Relaxed structures from a DFT study of these cases:
- C on O's site with added H near the interface of amorphous HfO2 on amorphous In3GaZn2O8
- C on O's site near the interface of amorphous HfO2 on amorphous In3GaZn2O8

They can include metastable forms and reference structures, such as a clean host or a free molecule. Learned potentials proposed many of the starting structures, and made any amorphous part.

A periodic cell (CGa10Hf40In30O159Zn20, charge +3, net moment 1 μB), relaxed in r2SCAN:
260
Lattice="11 0 0 0 11 0 0 0 26.6804" pbc="T T T"
O 4.381 5.71 0.347
In 1.736 9.219 0.266
O 5.097 10.957 0.493
Ga 0.835 4.053 0.727
O 3.485 8.231 0.74
In 9.627 1.8 0.929
O 10.502 5.354 0.893
Zn 5.086 1.824 1.067
O 0.429 7.736 1.125
O 7.001 5.264 1.424
Zn 6.915 7.355 1.421
O 7.422 9.633 1.485
O 8.864 7.312 1.585
In 9.626 9.362 1.782
O 0.594 2.575 1.891
O 1.953 5.031 1.949
O 0.714 10.168 1.899
In 1.888 0.914 1.983
In 4.869 9.482 1.963
In 3.661 6.486 2.116
Zn 7.232 0.376 2.314
In 8.886 5.219 2.311
O 3.587 2.111 2.405
Ga 0.742 6.414 2.41
O 9.254 0.375 2.45
O 6.423 2.241 2.482
Zn 5.904 4.09 2.453
O 9.155 3.161 2.732
O 5.4 7.583 2.752
O 3.14 10.381 2.952
Zn 3.019 3.758 3.224
O 2.114 7.274 3.359
O 4.585 4.996 3.494
O 5.777 10.671 3.555
O 10.512 5.849 3.654
In 1.556 9.209 3.706
Zn 4.251 0.846 3.838
Zn 7.752 2.424 3.905
In 10.997 3.335 3.932
O 10.293 9.055 3.892
O 0.73 1.229 4.243
O 7.898 5.586 4.221
In 9.97 0.099 4.473
In 5.799 6.565 4.626
In 9.257 7.342 4.619
O 1.848 3.896 4.731
O 8.017 0.66 4.86
O 7.311 8.055 4.896
In 6.63 9.895 5.307
O 3.587 1.322 5.542
O 7.022 3.08 5.614
O 9.764 3.582 5.616
O 3.898 6.978 5.689
Ga 8.077 4.616 5.818
O 1.883 9.406 5.793
In 2.634 5.32 6.003
In 1.603 1.029 6.179
O 6.345 5.499 6.351
O 10.651 0.035 6.52
O 9.987 7.809 6.522
O 4.811 9.704 6.519
Ga 3.37 8.511 6.555
In 7.667 1.397 6.813
Zn 5.442 3.576 6.752
Zn 0.272 9.171 6.922
Ga 4.361 0.456 6.985
O 7.508 10.326 7.158
O 1.009 5.548 7.271
O 3.752 4.233 7.36
O 5.671 1.6 7.503
In 10.721 3.931 7.481
O 8.84 5.182 7.515
O 0.854 2.196 7.904
Ga 9.266 6.96 7.925
O 2.807 0.339 7.959
Zn 6.265 6.192 8.076
O 8.957 2.248 8.165
O 2.796 8.081 8.281
In 10.343 0.641 8.553
O 6.194 3.987 8.7
O 7.652 7.445 8.692
Zn 1.471 6.668 8.761
O 0.418 9.748 8.881
In 7.097 9.466 8.985
Zn 2.249 1.956 9.265
In 8.142 3.904 9.305
O 10.562 7.136 9.318
In 4.185 4.532 9.392
Zn 5.842 1.988 9.494
In 2.447 9.874 9.496
O 8.997 10.146 9.638
O 10.192 4.425 9.681
O 5.345 6.372 9.778
O 4.031 2.516 9.902
O 6.436 0.223 9.992
O 2.614 5.75 10.142
Ga 10.316 8.924 10.229
O 4.292 9.486 10.403
O 10.296 1.239 10.59
O 2.227 0.541 10.738
In 3.796 7.485 10.681
O 7.525 2.569 10.838
Ga 9.848 6.05 10.796
O 1.863 8.291 11.028
In 8.283 0.617 11.051
O 1.644 3.062 11.111
O 8.083 5.246 11.12
O 6.742 8.961 11.135
In 6.928 6.957 11.247
In 10.619 3.211 11.315
O 9.158 7.728 11.283
Ga 5.5 10.359 11.481
Zn 0.678 0.411 11.836
In 3.488 1.951 11.915
In 2.037 4.904 12.013
O 10.723 9.71 12.004
O 3.95 4.072 12.205
O 10.921 5.422 12.159
O 5.387 1.077 12.364
Zn 7.363 3.703 12.355
O 4.99 6.87 12.472
In 1.167 8.383 12.947
O 7.843 10.731 12.901
C 9.652 2.33 13.05
In 8.937 8.879 13.047
Ga 4.816 5.213 13.294
O 10.401 1.312 13.396
O 2.345 0.952 13.462
O 2.121 6.454 13.518
O 5.068 9.929 13.534
O 8.543 2.517 13.591
O 7.473 7.553 13.718
O 6.386 4.399 13.776
O 1.024 3.832 13.948
Zn 5.655 8.132 13.885
O 10.482 7.634 13.977
Hf 6.31 0.454 14.226
Hf 0.123 5.701 14.296
Zn 3.292 10.434 14.325
O 2.26 8.772 14.709
Hf 1.161 2.02 14.778
O 4.178 5.28 15.05
O 5.135 1.97 15.071
O 9.401 5.222 15.186
Zn 9.81 0.411 15.321
Zn 7.916 6.597 15.315
Hf 3.049 6.974 15.424
O 0.575 10.855 15.395
O 7.995 0.226 15.464
O 4.838 7.974 15.638
O 10.44 2.279 15.804
Hf 5.719 3.904 15.757
O 1.264 6.035 15.977
O 2.447 2.43 16.205
O 5.739 10.768 16.152
O 7.403 2.749 16.347
O 3.077 10.762 16.282
O 6.764 5.463 16.424
Hf 9.204 3.694 16.522
Hf 1.425 9.7 16.757
Hf 4.317 1.224 16.866
O 7.655 7.929 16.908
Hf 5.796 8.919 17.162
O 2.541 7.834 17.343
Hf 7.705 0.884 17.359
O 4.633 3.403 17.355
O 10.78 8.19 17.376
O 0.126 4.196 17.577
O 9.491 10.704 17.624
Hf 1.986 3.328 17.934
Hf 0.831 6.518 17.941
O 8.7 4.771 18.116
O 9.16 2.114 18.244
O 5.895 1.254 18.328
Hf 9.02 8.782 18.292
Hf 7.055 6.033 18.359
O 5.345 7.393 18.434
O 4.495 9.874 18.512
O 7.212 10.014 18.469
O 1.276 10.671 18.492
O 3.313 1.867 18.674
O 2.249 5.138 18.808
O 0.825 2.155 19.083
Hf 10.454 0.564 19.255
O 6.004 4.79 19.344
Hf 5.214 3 19.478
Hf 10.069 3.706 19.457
O 8.352 7.213 19.464
Hf 3.682 8.138 19.465
O 10.703 5.868 19.57
O 1.525 7.655 19.721
O 10.034 9.467 19.937
Hf 5.882 10.69 20.039
Hf 2.489 0.66 20.123
O 6.814 2.411 20.488
O 4.5 1.017 20.725
O 9.805 1.953 20.696
O 8.671 4.519 20.665
O 3.639 6.56 20.733
O 2.698 9.69 20.738
Hf 1.551 5.724 20.774
O 5.07 9.017 20.914
O 0.606 0.172 21.007
O 0.482 3.968 21.055
O 4.271 3.684 21.158
Hf 9.29 6.346 21.169
Hf 0.684 9.061 21.214
O 7.346 10.623 21.338
O 2.275 1.911 21.723
O 0.125 6.96 21.895
Hf 7.509 3.45 21.981
Hf 0.279 2.104 22.127
O 8.018 7.601 22.085
Hf 4.432 5.471 22.293
O 6.436 5.17 22.389
O 2.273 5.6 22.623
Hf 3.895 9.106 22.636
Hf 4.145 2.128 22.671
Hf 8.197 9.515 22.668
O 1.956 8.547 22.826
O 10.218 9.378 22.771
O 4.196 0.005 23.109
O 8.889 5.349 23.051
O 6.201 2.33 23.218
O 8.934 2.587 23.247
O 4.817 7.353 23.294
O 0.595 0.645 23.719
O 4.054 4.013 23.656
O 0.457 3.231 23.819
Hf 7.276 6.568 23.819
Hf 1.363 6.864 23.896
O 8.627 10.905 24.228
O 7.282 8.627 24.267
Hf 9.738 4.185 24.543
O 3.21 1.795 24.551
Hf 7.53 1.675 24.663
Hf 10.502 10.22 24.7
O 6.139 0.164 24.898
O 10.941 5.88 24.916
O 3.743 9.167 24.862
O 5.765 5.764 24.992
O 2.811 6.288 25.102
O 0.587 8.477 25.244
Hf 4.134 0.091 25.265
Hf 1.186 1.859 25.275
O 8.042 3.49 25.45
O 8.422 6.225 25.481
Hf 3.869 4.287 25.628
Hf 4.509 7.354 25.616
Hf 7.276 9.88 26.091
O 10.856 0.524 26.198
O 10.6 3.087 26.182
O 9.286 9.123 26.213
O 5.302 3.102 26.341
O 2.177 3.469 26.282
Zn 6.762 4.641 26.304
Hf 10.033 7.085 26.367
O 2.398 0.28 26.51
O 7.937 0.938 26.611
O 6.061 8.259 26.561

A periodic cell (CGa10Hf40In30O159Zn20, charge +3, net moment 1 μB), relaxed in r2SCAN:
260
Lattice="11 0 0 0 11 0 0 0 26.6804" pbc="T T T"
O 4.371 5.713 0.345
In 1.736 9.224 0.265
O 5.084 10.974 0.507
Ga 0.84 4.057 0.722
O 3.486 8.238 0.744
In 9.636 1.805 0.921
O 10.499 5.353 0.88
Zn 5.058 1.843 1.066
O 0.429 7.739 1.13
O 6.997 5.275 1.417
Zn 6.917 7.368 1.425
O 7.418 9.632 1.481
O 8.868 7.319 1.612
In 9.633 9.368 1.774
O 0.584 2.592 1.892
O 1.954 5.039 1.949
O 0.718 10.173 1.904
In 1.876 0.927 1.994
In 4.867 9.495 1.97
In 3.659 6.496 2.112
Zn 7.218 0.394 2.274
In 8.883 5.218 2.3
O 9.244 0.381 2.431
O 3.572 2.129 2.415
Zn 5.887 4.118 2.45
Ga 0.747 6.421 2.414
O 6.408 2.263 2.467
O 9.151 3.167 2.745
O 5.394 7.595 2.76
O 3.139 10.392 2.964
Zn 3.012 3.776 3.24
O 2.117 7.281 3.372
O 4.577 5.021 3.508
O 10.519 5.835 3.646
O 5.78 10.692 3.559
In 1.565 9.217 3.721
Zn 4.25 0.862 3.837
Zn 7.722 2.445 3.891
O 10.301 9.083 3.897
In 10.987 3.377 3.95
O 0.737 1.258 4.222
O 7.904 5.614 4.214
In 9.964 0.145 4.439
In 5.781 6.608 4.645
In 9.241 7.358 4.568
O 8.011 0.694 4.849
O 1.847 3.924 4.752
O 7.307 8.093 4.893
In 6.653 9.94 5.319
O 3.558 1.335 5.535
O 7.016 3.111 5.605
O 9.77 3.608 5.654
Ga 8.075 4.641 5.814
O 3.875 7.015 5.779
O 1.894 9.432 5.825
In 2.63 5.33 6.039
In 1.574 1.052 6.175
O 6.338 5.525 6.335
O 10.6 0.124 6.494
O 10.038 7.775 6.454
Ga 3.376 8.567 6.626
O 4.835 9.733 6.557
In 7.704 1.458 6.8
Zn 5.435 3.631 6.775
Zn 0.188 9.248 6.819
Ga 4.348 0.485 6.971
O 7.555 10.391 7.166
O 1.026 5.584 7.336
O 3.717 4.245 7.429
O 5.679 1.61 7.467
O 8.824 5.199 7.524
In 10.692 3.978 7.553
O 0.818 2.223 7.885
Ga 9.284 6.973 7.864
O 2.816 0.381 7.979
Zn 6.369 6.155 8.107
O 8.939 2.26 8.23
O 2.911 8.213 8.457
In 10.326 0.701 8.618
O 6.206 4.021 8.635
O 7.691 7.532 8.557
O 0.356 9.796 8.73
Zn 1.527 6.721 8.774
In 7.117 9.498 8.963
Zn 2.233 2.096 9.186
O 10.55 7.138 9.303
Zn 5.776 1.926 9.415
In 8.118 3.94 9.38
In 4.197 4.582 9.462
In 2.333 10.007 9.557
O 10.2 4.371 9.73
O 5.429 6.269 9.801
O 8.976 10.196 9.76
O 4.002 2.546 9.898
O 6.277 0.134 10.054
Ga 10.314 8.899 10.123
O 2.676 6.075 10.249
In 4.116 7.672 10.538
O 2 0.735 10.658
O 7.276 2.532 10.691
O 10.232 1.254 10.772
Ga 9.845 6.093 10.791
O 6.176 8.702 10.788
O 8.135 5.373 10.977
In 8.219 0.71 11.144
O 1.614 3.262 11.072
O 3.746 9.616 11.114
O 0.871 9.103 11.192
O 9.171 7.89 11.342
In 10.608 3.229 11.497
In 6.977 6.94 11.452
Ga 5.459 10.353 11.601
Zn 0.586 0.19 11.845
In 3.291 2.017 11.877
In 2.025 5.078 12.013
O 3.945 4.148 12.112
O 10.914 5.509 12.164
Zn 6.359 2.977 12.284
O 5.295 1.269 12.425
O 4.98 6.9 12.521
O 7.4 10.504 12.658
C 9.11 3.091 13.149
O 8.265 2.122 13.194
In 0.946 8.525 13.17
In 8.861 8.943 13.167
O 10.445 10.338 13.218
Ga 4.782 5.245 13.297
O 2.21 0.98 13.438
O 2.021 6.6 13.525
O 5.029 10.035 13.612
O 6.261 4.23 13.672
O 7.405 7.544 13.7
O 1.077 3.856 13.915
Zn 5.581 8.191 13.912
O 9.139 4.016 14.008
O 10.332 7.564 14.032
Hf 6.339 0.506 14.285
Hf 0.019 5.638 14.335
Zn 3.24 10.507 14.344
O 2.191 8.843 14.802
Zn 9.922 0.287 14.948
Hf 1.219 2.079 14.866
O 4.171 5.303 15.049
O 5.057 1.938 15.085
O 8.102 0.072 15.298
Zn 8.035 6.671 15.346
Hf 3.016 6.985 15.419
O 10.322 2.224 15.462
O 0.687 0.062 15.61
O 4.804 8.016 15.649
Hf 5.735 3.866 15.706
O 9.637 5.613 15.794
O 1.318 5.972 15.969
O 7.418 2.619 16.19
O 5.881 10.819 16.208
O 2.493 2.49 16.262
O 6.847 5.392 16.329
O 3.174 10.761 16.318
Hf 9.189 3.682 16.401
Hf 1.472 9.73 16.801
Hf 4.389 1.221 16.934
O 7.642 7.919 16.89
Hf 5.793 8.902 17.181
Hf 7.773 0.777 17.253
O 4.764 3.368 17.367
O 2.551 7.812 17.351
O 10.819 8.226 17.356
O 0.094 3.995 17.518
O 9.507 10.629 17.611
Hf 0.808 6.524 17.882
Hf 1.961 3.301 18.004
O 9.206 2.027 18.147
O 8.586 4.563 18.122
Hf 7.058 5.962 18.306
Hf 9.031 8.739 18.278
O 5.993 1.233 18.359
O 5.344 7.366 18.41
O 4.514 9.871 18.518
O 7.237 9.963 18.47
O 1.318 10.624 18.566
O 3.355 1.872 18.702
O 2.208 5.129 18.786
O 0.855 2.074 19.132
Hf 10.457 0.505 19.248
Hf 10 3.627 19.401
O 5.983 4.819 19.376
O 8.339 7.136 19.414
Hf 5.265 2.992 19.49
O 10.676 5.824 19.484
Hf 3.681 8.116 19.462
O 1.51 7.639 19.706
O 10.022 9.416 19.94
Hf 5.912 10.68 20.036
Hf 2.5 0.647 20.14
O 6.844 2.433 20.523
O 4.526 0.997 20.737
O 9.785 1.903 20.658
O 8.683 4.486 20.671
Hf 1.518 5.702 20.739
O 3.624 6.534 20.703
O 2.711 9.665 20.752
O 5.081 8.999 20.911
O 0.601 0.141 21.026
O 0.458 3.941 21.013
Hf 9.28 6.317 21.128
O 4.275 3.662 21.155
Hf 0.69 9.036 21.206
O 7.37 10.616 21.339
O 2.275 1.894 21.736
O 0.107 6.933 21.856
Hf 7.516 3.469 22.019
Hf 0.267 2.09 22.101
O 8.028 7.58 22.064
Hf 4.418 5.458 22.267
O 6.422 5.174 22.394
O 2.256 5.581 22.593
Hf 3.897 9.1 22.626
Hf 4.154 2.118 22.671
Hf 8.211 9.492 22.658
O 1.953 8.522 22.822
O 10.228 9.351 22.777
O 8.872 5.319 23.044
O 4.199 10.997 23.116
O 6.206 2.326 23.238
O 8.953 2.563 23.244
O 4.796 7.339 23.287
O 4.051 4.012 23.648
O 0.594 0.637 23.716
O 0.464 3.219 23.798
Hf 7.276 6.558 23.812
Hf 1.37 6.842 23.878
O 8.63 10.882 24.231
O 7.281 8.614 24.253
Hf 9.751 4.17 24.53
O 3.219 1.792 24.556
Hf 7.54 1.658 24.664
Hf 10.511 10.21 24.694
O 6.143 0.153 24.908
O 10.939 5.873 24.901
O 3.738 9.162 24.864
O 5.77 5.766 24.997
O 2.812 6.276 25.089
O 0.589 8.463 25.247
Hf 4.135 0.085 25.269
Hf 1.19 1.853 25.263
O 8.047 3.484 25.437
O 8.425 6.235 25.479
Hf 3.869 4.287 25.619
Hf 4.508 7.351 25.61
Hf 7.286 9.865 26.082
O 10.857 0.52 26.194
O 10.607 3.084 26.172
O 9.292 9.114 26.217
O 5.304 3.114 26.343
O 2.178 3.469 26.278
Zn 6.77 4.636 26.298
Hf 10.043 7.078 26.358
O 2.396 0.281 26.511
O 7.94 0.934 26.616
O 6.06 8.259 26.556

A periodic cell (CGa10Hf40In30O159Zn20, charge +2), relaxed in r2SCAN:
260
Lattice="11 0 0 0 11 0 0 0 26.6804" pbc="T T T"
O 4.379 5.701 0.341
In 1.74 9.216 0.273
O 5.104 10.944 0.481
Ga 0.83 4.052 0.726
O 3.492 8.225 0.731
In 9.62 1.798 0.932
O 10.489 5.343 0.876
Zn 5.094 1.812 1.071
O 0.441 7.717 1.114
O 7 5.257 1.42
Zn 6.915 7.348 1.417
O 7.419 9.634 1.483
O 8.865 7.309 1.561
In 9.626 9.354 1.787
O 0.589 2.569 1.878
O 1.95 5.028 1.945
O 0.715 10.154 1.896
In 1.876 0.908 2.009
In 4.87 9.48 1.967
In 3.665 6.477 2.115
In 8.887 5.221 2.311
Zn 7.243 0.358 2.361
O 9.26 0.366 2.447
O 3.588 2.102 2.4
Ga 0.749 6.414 2.418
O 6.43 2.23 2.477
Zn 5.916 4.082 2.469
O 9.154 3.158 2.72
O 5.404 7.577 2.74
O 3.141 10.373 2.951
Zn 3.023 3.749 3.227
O 2.123 7.273 3.357
O 4.585 4.992 3.488
O 10.512 5.847 3.649
O 5.773 10.658 3.562
In 1.559 9.206 3.725
Zn 4.254 0.843 3.841
Zn 7.761 2.43 3.905
In 10.994 3.326 3.931
O 10.295 9.041 3.889
O 0.744 1.217 4.226
O 7.892 5.582 4.212
In 9.976 0.089 4.48
In 5.798 6.567 4.624
In 9.261 7.336 4.641
O 1.847 3.886 4.728
O 8.018 0.659 4.85
O 7.311 8.053 4.893
In 6.634 9.891 5.322
O 3.597 1.318 5.545
O 7.017 3.083 5.608
O 9.758 3.583 5.612
O 3.905 6.977 5.691
Ga 8.073 4.62 5.817
O 1.894 9.395 5.808
In 2.63 5.322 5.995
In 1.609 1.049 6.181
O 6.345 5.497 6.348
O 10.665 0.04 6.519
O 9.974 7.83 6.543
O 4.823 9.698 6.545
Ga 3.38 8.504 6.571
Zn 5.438 3.572 6.747
In 7.675 1.405 6.809
Zn 0.282 9.175 6.936
Ga 4.368 0.454 6.992
O 7.531 10.333 7.161
O 3.742 4.221 7.348
O 1.003 5.557 7.26
O 5.678 1.601 7.506
In 10.721 3.935 7.479
O 8.837 5.191 7.515
O 0.858 2.202 7.914
Ga 9.261 6.965 7.943
O 2.814 0.346 7.968
Zn 6.252 6.207 8.063
O 8.961 2.259 8.168
O 2.802 8.075 8.298
In 10.34 0.643 8.551
O 6.187 3.991 8.704
O 7.643 7.442 8.732
Zn 1.467 6.666 8.757
O 0.424 9.757 8.894
In 7.087 9.482 8.983
Zn 2.259 1.952 9.268
In 8.139 3.913 9.305
O 10.567 7.143 9.328
In 4.171 4.536 9.376
Zn 5.844 2.002 9.492
In 2.458 9.877 9.499
O 8.993 10.147 9.645
O 10.195 4.439 9.683
O 5.326 6.38 9.761
O 4.033 2.524 9.915
O 6.433 0.235 9.999
O 2.601 5.747 10.15
Ga 10.318 8.93 10.236
O 4.313 9.476 10.395
O 10.301 1.234 10.593
In 3.784 7.482 10.688
O 2.243 0.538 10.753
Ga 9.855 6.053 10.807
O 7.54 2.58 10.854
O 1.869 8.309 11.05
In 8.284 0.622 11.055
O 1.649 3.057 11.132
O 8.084 5.254 11.127
In 6.928 6.972 11.172
O 6.771 8.987 11.182
In 10.623 3.207 11.293
O 9.162 7.73 11.291
Ga 5.499 10.366 11.482
Zn 0.682 0.41 11.83
In 3.493 1.956 11.924
In 2.039 4.904 12.026
O 10.715 9.72 12.018
O 3.945 4.069 12.237
O 10.924 5.426 12.175
O 5.388 1.077 12.377
Zn 7.387 3.726 12.364
O 5.007 6.868 12.466
O 7.856 10.769 12.926
In 1.161 8.397 12.962
In 8.919 8.887 13.042
C 9.678 2.36 13.053
Ga 4.832 5.218 13.297
O 10.417 1.333 13.402
O 2.355 0.956 13.482
O 2.125 6.464 13.532
O 5.062 9.929 13.548
O 8.587 2.573 13.619
O 6.391 4.391 13.793
O 7.482 7.583 13.773
Zn 5.659 8.129 13.877
O 1.031 3.842 13.97
O 10.482 7.639 13.988
Hf 6.304 0.45 14.229
Hf 0.125 5.713 14.3
Zn 3.292 10.433 14.334
O 2.252 8.777 14.735
Hf 1.168 2.028 14.783
O 5.14 1.971 15.085
O 4.186 5.286 15.057
O 9.409 5.23 15.202
Zn 9.802 0.43 15.283
Zn 7.929 6.602 15.334
Hf 3.051 6.974 15.43
O 0.563 10.856 15.402
O 7.994 0.236 15.478
O 4.838 7.978 15.642
O 10.45 2.279 15.819
Hf 5.722 3.909 15.763
O 1.269 6.037 15.988
O 2.454 2.434 16.213
O 5.738 10.765 16.163
O 3.074 10.768 16.294
O 7.406 2.756 16.362
O 6.766 5.467 16.434
Hf 9.21 3.693 16.523
Hf 1.421 9.703 16.754
Hf 4.32 1.224 16.872
O 7.656 7.927 16.932
Hf 5.797 8.917 17.164
Hf 7.711 0.887 17.368
O 4.632 3.407 17.365
O 2.544 7.834 17.358
O 10.779 8.191 17.385
O 0.133 4.196 17.585
O 9.49 10.704 17.64
Hf 1.993 3.33 17.94
Hf 0.835 6.521 17.946
O 8.707 4.774 18.117
O 5.897 1.255 18.334
O 9.167 2.116 18.251
Hf 9.021 8.785 18.302
Hf 7.061 6.034 18.366
O 5.346 7.392 18.44
O 4.497 9.874 18.517
O 7.213 10.015 18.478
O 1.276 10.671 18.499
O 3.316 1.867 18.68
O 2.253 5.141 18.815
O 0.831 2.155 19.088
Hf 10.459 0.565 19.259
O 6.006 4.793 19.35
Hf 5.218 3.002 19.482
Hf 10.074 3.706 19.459
O 8.357 7.212 19.474
Hf 3.681 8.139 19.464
O 10.707 5.868 19.574
O 1.524 7.656 19.729
O 10.034 9.466 19.949
Hf 5.883 10.69 20.042
Hf 2.491 0.661 20.126
O 6.82 2.416 20.49
O 4.503 1.019 20.728
O 9.81 1.953 20.7
O 8.672 4.518 20.661
O 3.641 6.564 20.736
O 2.702 9.69 20.74
Hf 1.554 5.724 20.778
O 5.074 9.017 20.917
O 0.61 0.171 21.012
O 0.483 3.969 21.059
O 4.269 3.686 21.157
Hf 9.295 6.341 21.174
Hf 0.688 9.062 21.219
O 7.349 10.624 21.34
O 2.276 1.911 21.725
O 0.128 6.958 21.901
Hf 7.516 3.453 21.985
Hf 0.28 2.104 22.134
O 8.024 7.598 22.085
Hf 4.435 5.472 22.294
O 6.437 5.17 22.386
O 2.276 5.599 22.624
Hf 3.9 9.104 22.637
Hf 4.147 2.128 22.673
Hf 8.204 9.514 22.666
O 1.962 8.545 22.826
O 10.226 9.373 22.773
O 8.887 5.34 23.045
O 4.192 0.005 23.107
O 6.203 2.33 23.212
O 8.941 2.584 23.244
O 4.825 7.35 23.292
O 0.596 0.645 23.721
O 4.056 4.012 23.654
O 0.462 3.231 23.819
Hf 7.276 6.568 23.82
Hf 1.365 6.865 23.898
O 8.634 10.906 24.216
O 7.286 8.629 24.26
Hf 9.74 4.184 24.546
O 3.213 1.797 24.55
Hf 7.534 1.67 24.659
Hf 10.503 10.217 24.706
O 6.14 0.162 24.888
O 10.943 5.878 24.91
O 3.753 9.164 24.856
O 5.767 5.757 24.989
O 2.814 6.286 25.096
O 0.591 8.476 25.243
Hf 4.134 0.09 25.265
Hf 1.187 1.852 25.282
O 8.035 3.491 25.437
O 8.427 6.221 25.468
Hf 3.869 4.278 25.628
Hf 4.513 7.349 25.618
Hf 7.273 9.883 26.095
O 10.857 0.518 26.199
O 10.594 3.076 26.173
O 9.285 9.123 26.206
O 5.298 3.088 26.333
O 2.17 3.472 26.276
Zn 6.755 4.628 26.307
Hf 10.034 7.083 26.366
O 2.4 0.277 26.504
O 6.072 8.247 26.547
O 7.943 0.936 26.594
